Computed values

compound, symmetry, case, functional, remark, result
AgTiTeO6, C2/c, -, r2SCAN and HSE06, -, frequency ω of the strongest infrared-active mode 436 1/cm; integrated molar absorption coefficient of the strongest IR band 2217 km/mol; summed IR intensity ΣI_IR 9077 km/mol; largest ωLO among the polar modes 742 1/cm
BiAl2Se4, P4/nnc, at 600 K, r2SCAN+rVV10, -, "median phonon group velocity (heat-carrying modes, κ_max direction) 1.8 km s⁻¹; median lifetime of the phonons responsible for heat conduction along the easiest heat-flow direction 12 ps"
SmRh3C, Pm-3m, -, r2SCAN + SOC, "The undoped crystal's own electrons and holes change the coefficient by 10 μV/K or more up to 10²⁰ per cm³ at 300 K, up to 10²¹ at 600 K and up to 10²¹ at 900 K, and the second set's often at heavier doping and lower temperature too. Those values, of which some even have their sign reversed, hang on the overlap, and on giving electrons and holes the same relaxation time. r2SCAN can close a real gap. In the DFT code and without spin-orbit coupling, HSE06 gives these bands no gap", intrinsic electrical conductivity divided by the relaxation time at room temperature 120 ×10¹⁸ per Ω m s; intrinsic electrical conductivity divided by the relaxation time at 600 K 120 ×10¹⁸ per Ω m s; intrinsic electrical conductivity divided by the relaxation time at 900 K 130 ×10¹⁸ per Ω m s
Tl2GeS3, P-1, -, r2SCAN+rVV10, -, vibrational free energy F_vib at T = 50 K 26 meV atom⁻¹; vibrational free energy F_vib at T = 100 K 18 meV atom⁻¹; vibrational free energy F_vib at T = 200 K -11 meV atom⁻¹; vibrational free energy F_vib at T = 298 K -51 meV atom⁻¹; vibrational free energy F_vib at T = 600 K -215 meV atom⁻¹; vibrational free energy F_vib at T = 1000 K -491 meV atom⁻¹
K6MnS4, P6_3mc, at 300 K, r2SCAN+rVV10, -, frequency below which phonons contribute 50% of κL 36 1/cm; frequency below which phonons contribute 90% of κL 104 1/cm
YCuMnTe3, Cmcm, at 300 K, r2SCAN+rVV10, -, lattice contribution to the thermal conductivity parallel to a 3.0 W/(m·K); lattice contribution to the b-axis thermal conductivity 0.58 W/(m·K); c-axis phonon thermal conductivity kph 1.5 W/(m·K)
LaTaON2, Pmc2_1, at 600 K, r2SCAN, -, constant-volume heat capacity 2.89 MJ/(m³ K)
Ba3(BO3)P, P6_3/mmc, -, r2SCAN, -, total (electronic + ionic) dielectric constant 14.8
FeAl3, P4_2/mnm, -, r2SCAN, "may be too low, without LO-TO splitting", upper limit of the phonon spectrum 475 1/cm
Sr2ZnP2, Cmc2_1, electron transport, HSE06 + SOC, -, peak relaxation-time-normalized power factor at room temperature with S at least 100 μV K⁻¹ in absolute value 5.9 ×10¹⁰ W/(m K² s); peak relaxation-time-normalized power factor at 600 K with S at least 100 μV K⁻¹ in absolute value 16 ×10¹⁰ W/(m K² s)
MgCdSe2, P3m1, -, r2SCAN+rVV10 and r2SCAN, -, frequency ω of the strongest infrared-active mode 273 1/cm; integrated molar absorption coefficient of the strongest IR band 371 km/mol; summed IR intensity ΣI_IR 879 km/mol; largest ωLO among the polar modes 317 1/cm
La3FeAlS7, P6_3, at 300 K, r2SCAN, -, median mean free path of heat carriers 22 nm; median group speed of heat-conducting phonon modes 2.4 km s⁻¹; median lifetime of the phonons responsible for heat conduction 6.8 ps
BaTi2O5, Pnma, -, HSE06, -, clamped-ion dielectric permittivity ε(∞) 4.04; refractive index 2.01; Δn 0.007; reflectivity below the band gap 0.113; electronic contribution to the polarizability 13.2 Å³ per formula unit
Y3ONS2, C2/m, -, r2SCAN, -, rms vibrational amplitude of yttrium along a single axis at T = 0 K 0.036 Å; rms vibrational amplitude of oxygen along a single axis at T = 0 K 0.054 Å; rms vibrational amplitude of nitrogen along a single axis at T = 0 K 0.054 Å; rms vibrational amplitude of sulfur along a single axis at T = 0 K 0.051 Å
La4N2Te2Se, C2/m, free holes, HSE06 + SOC, -, thermopower at room temperature for a doping level of 1e+18 cm⁻³ 456 uV/K; thermopower at room temperature for a doping level of 1e+19 cm⁻³ 266 uV/K; thermopower at room temperature for a doping level of 1e+20 cm⁻³ 119 uV/K; thermopower at room temperature for a doping level of 1e+21 cm⁻³ 39 uV/K
clinopyroxene LiFeSi2O6, C2/c, -, r2SCAN+U and HSE06, -, clamped-ion dielectric permittivity ε(∞) 3.18; lattice contribution to the permittivity ε_latt 6.17; refractive index 1.78; Δn 0.037; reflectivity below the band gap 0.079; electronic contribution to the polarizability 10.5 Å³ per formula unit